Simulation summary

At the r²SCAN+rVV10 level, NMe3 adsorbed on bare TiN(100) (coverage 0.86 per nm², intact) shows a shortest bond from adsorbate N to surface Ti of 2.45 angstrom and a largest change in C-N bond length on adsorption of 0.020 angstrom.
According to r²SCAN+rVV10, pyridine adsorbed on fluorinated rutile TiO2(110), with 5.2 terminal F and 5.2 bridging F per nm² (coverage 0.87 per nm², intact) (remark: the surface is metastable, as it has a lower form) has a shortest bond from adsorbate N to surface Ti of 2.26 angstrom.
At the rev-vdW-DF2 level, EtNH2 adsorbed on bare C54-TiSi2(001) (coverage 0.64 per nm², intact) (remark: the thin slab distorts; the surface is metastable, as it has a lower form) shows a shortest bond from adsorbate N to surface Ti of 2.25 angstrom.